{"formula": "Al2AgS3Br", "sg": "Cm, #8", "xc": "DFT-PBEsol", "volume [Å³/atom]": 23.0}